{"compound": "fluorite-type CoSi2 (1 1 1)", "space_group": "Fm-3m", "system": "thickness t = 12.3 Å", "method": "PBE", "remark": "doubtful: it includes the strain energy of another functional's geometry", "γ_surf [J/m2]": 1.57}